With r2SCAN+rVV10, we obtain for the BaCoTe2O8 (100) surface (C2/m, #12) (8.5 Å thick) a net moment of 0.25 μB/atom.
Calculations on the (100) face of tetragonal MnBaPF (P4/nmm, No. 129) (7.9 Å thick film) with mBEEF yield a net moment of 1.00 μB/atom.
Calculations on monoclinic ordered MnAl<sub>0.75</sub>Ga<sub>2.25</sub> (P2/m, No. 10) with PBEsol yield a net moment of 0.24 μB/atom.
With r2SCAN, we obtain for the (010) surface of V2IrTe6 (C2/m) (7.9 Å film) a net moment of 0.36 μB/atom.
With rVV10, we obtain for a nanosheet of CaMnCl6 (C2, #5) (1 ML) a net moment of 0.38 μB/atom.
With PBEsol+SOC, we obtain for tetragonal CoUP<sub>2</sub> (P4/nmm, No. 129) (remark: doubtful) a net moment of 0.21 μB/atom.
When NiCo (Fm-3m) is measured, the saturation moment per atom is 1.2 μB (extrapolated to 0 K and infinite field, magnetic induction). With vdW-DF-cx, we obtain for monoclinic NiCo (C2/m, No. 12) a net moment of 1.14 μB/atom.
With r2SCAN, we obtain for orthorhombic Rh<sub>3</sub>Co<sub>2</sub>Ru<sub>3</sub> (Pmm2, No. 25) a net moment of 0.60 μB/atom.